DFT results

compound, system, theory, remark, calculated mean energy of the Ge p level in the gap (above the valence band edge) [eV], calculated bottom of the Ge p level in the gap (above the valence band edge) [eV], calculated top of the Ge p level in the gap (above the valence band edge) [eV], filling of the Ge p level in the gap [%], share on Ge of the Ge p level in the gap [%]
"zinc-blende SiC (3C, F-43m) with 3.12% Ge substitution on the C sublattice (1.5×10²¹ dopants/cm³)", "periodic dopants in the neutral charge state, lattice vectors of the r2SCAN-relaxed undoped host, spin-orbit effects omitted", r²SCAN, not checked against measurements; the valence band edge is ill-defined, 0.080, -0.20, 0.39, 100, 27